DFT-LDA run on polar Pca2₁ phase of ZrO2 with 6.25 cat.% Al and compensating vacancies on 1.56% of O sites, ε_biax = -3%, (001) film, one Zr30Al2O63 SQS, monodomain, axes: 1 long, 3 along P (P = 0 in fluorite) (remark: not checked against measurements; functionals disagree widely) finished: piezoelectric constant e33 = -0.44 C/m²
DFT (r2SCAN) run on tetragonal ScAu2 [I4/mmm, tetragonal], r2SCAN-relaxed structure finished: product ρλ of resistivity and mean free path (constant mean free path, along a) = 15.8 ×10⁻¹⁶ Ω m², product ρλ of resistivity and mean free path (constant mean free path, along c) = 17.2 ×10⁻¹⁶ Ω m², product ρλ of resistivity and mean free path (constant mean free path, from the conductivity's mean over directions) = 16.2 ×10⁻¹⁶ Ω m²
r2SCAN + Landauer transport run on P at the Σ3 (112)[1-10] symmetric tilt grain boundary (coherent twin) in bcc Mo, Mo-site substitution, solute areal density 1.37 nm⁻² (remark: this method missed its lab check on pure metals' clean boundaries; may not be converged) finished: specific resistance added to the clean boundary's = 0.093 fΩ m², specific resistance = 0.753 fΩ m², mean electron reflection probability = 47.5 %, Landauer conductance per area = 0.6303 ×10¹⁵ S/m²
DFT (PBEsol) run on Rh grown pseudomorphically on Ti(0001) (remark: the same calculation in r2SCAN+rVV10 missed its lab check on wetting; the slab's magnetism may be an artefact) finished: energy per atom to add monolayer 1 from the unstrained bulk metal (negative if it wets) = -0.97 eV, energy per atom to add monolayer 2 from the unstrained bulk metal = 0.91 eV, energy per atom to add monolayer 3 from the unstrained bulk metal = 0.20 eV, change in surface energy from the first monolayer, against the bulk metal = -2.13 J/m², binding energy per atom of the first monolayer against free atoms (positive if bound) = 7.64 eV, energy per atom to bury the first monolayer under the substrate's top layer = 0.12 eV